* amorphous indium zinc oxide with an atomic In:Zn ratio of 1:3, Zn atom (bonded to 4 O at 1.94 to 2.05 Å) (the higher in coupling of 2 such), quenched structure 5, no defects: LAK on r²SCAN geometries (remark: such values missed their lab check; a learned potential made the glass) ⁶⁷Zn quadrupole coupling C_Q (eQV_zz/h) 15.4 MHz
* amorphous gallium zinc oxide with an atomic Ga:Zn ratio of 2:1, Zn atom (bonded to 4 O at 1.93 to 2.03 Å), quenched structure 8, no defects: LAK on r²SCAN geometries (remark: such values missed their lab check; a learned potential made the glass) ⁶⁷Zn quadrupole coupling C_Q (eQV_zz/h) 11.0 MHz
* amorphous phase of In-Ga-Zn-O with 1:3:6 cation stoichiometry, Zn atom (bonded to 4 O; 3.84 Å from the defect) at an O vacancy (charge +2; the missing O was bonded to 1 Ga and 2 Zn; nearest metals Zn at 2.3 Å, Zn at 2.4 Å, Zn at 2.9 Å, Ga at 3.0 Å and Ga at 3.1 Å): HSE06 on r²SCAN geometries (remark: such values missed their lab check; a learned potential made the glass; includes a lasting rearrangement of the glass) ⁶⁷Zn quadrupole coupling C_Q (eQV_zz/h) 30.6 MHz
* amorphous phase of In-Ga-Zn-O with 2:1:3 cation stoichiometry, Zn atom (bonded to 4 O; 3.83 Å from the defect) at interstitial H (charge -1; as H on metal; nearest metals In at 1.9 Å, In at 2.0 Å, In at 3.0 Å, Zn at 3.5 Å and Zn at 3.6 Å): LAK on r²SCAN geometries (remark: such values missed their lab check; a learned potential made the glass; usually not the lowest form at this charge; includes a lasting rearrangement of the glass) ⁶⁷Zn quadrupole coupling C_Q (eQV_zz/h) 40.6 MHz
* amorphous Ga-Zn oxide (Ga:Zn = 1:2), Zn atom (bonded to 4 O; 2.46 Å from the defect) at interstitial H (charge -1; as a hydroxyl; nearest metals Zn at 2.5 Å, Ga at 2.5 Å, Zn at 2.6 Å, Ga at 2.7 Å and Zn at 2.8 Å): LAK on r²SCAN geometries (remark: such values missed their lab check; a learned potential made the glass; it may ionize in a larger cell; metals trap two of the electrons, and in HSE06 such forms are almost never as stable as charge +1) ⁶⁷Zn quadrupole coupling C_Q (eQV_zz/h) -19.1 MHz
* amorphous InGaZnO4 of low density (4.75 g/cm³), Zn atom (bonded to 4 O; 3.38 Å from the defect) at two interstitial H from a split H2 (charge 0; as one H on metal and a hydroxyl; the metals nearest to either H are In at 1.7 Å, Zn at 2.4 Å, Zn at 2.4 Å, In at 2.8 Å and Zn at 3.4 Å): HSE06 on r²SCAN geometries (remark: such values missed their lab check; a learned potential made the glass; the structure isn't a minimum in HSE06) ⁶⁷Zn quadrupole coupling C_Q (eQV_zz/h) 28.3 MHz
* amorphous In-Ga-Zn oxide (In:Ga:Zn = 2:1:1), Zn atom (bonded to 4 O; 2.69 Å from the defect) at an O vacancy holding one H (charge -1; as H on metal; the missing O was bonded to 2 In and 1 Ga; nearest metals In at 2.0 Å, In at 2.1 Å, Ga at 2.1 Å, Zn at 2.7 Å and Zn at 3.2 Å): HSE06 on r²SCAN geometries (remark: such values missed their lab check; a learned potential made the glass; it may ionize in a larger cell; metals trap two of the electrons, and in HSE06 such forms are almost never as stable as charge +1) ⁶⁷Zn quadrupole coupling C_Q (eQV_zz/h) -23.8 MHz
* amorphous Ga-Zn oxide (Ga:Zn = 1:5), Zn atom (with a share of the trapped electrons; neighbours O at 1.99, 2.01 and 2.09 Å; nearest metal Ga at 2.40 Å; 1.73 Å from the defect) at an O vacancy (charge 0; the missing O was bonded to 1 Ga and 3 Zn; nearest metals Ga at 1.4 Å, Zn at 1.7 Å, Zn at 2.0 Å, Zn at 2.3 Å and Zn at 3.4 Å): HSE06 on r²SCAN geometries (remark: such values missed their lab check; a learned potential made the glass; the sign means little, as η is near 1) ⁶⁷Zn quadrupole coupling C_Q (eQV_zz/h) -16.5 MHz, asymmetry parameter of the nuclear quadrupole interaction 0.88